Within WC, rock-salt YS is found to have a density of states within about 0.2 eV of the Fermi level of 0.440 states/eV per atom and a mean Fermi velocity of 8.968 10⁵ m/s.